Task: estimate the PBEsol result for ordered In0.4Al0.6As (C2) (-0.5% biaxial strain in the (001) plane).
Answer: volume 24.7 Å³/atom

Q: What does PBEsol give for TlBi (R-3m) (remark: doubtful)?
A: The mean Fermi velocity is 10.19 10⁵ m/s.